First-principles data

| Crystal | Symmetry | System | Functional | Highest power factor over relaxation time (300 K) [×10¹⁰ W/(m K² s)] | Highest power factor over relaxation time (600 K) [×10¹⁰ W/(m K² s)] | Highest power factor over relaxation time (900 K) [×10¹⁰ W/(m K² s)] |
|---|---|---|---|---|---|---|
| Rb2PbCl6 | Fm-3m, No. 225 | free carriers (electrons) | HSE06 + SOC | 2.6 | 6.9 | 12 |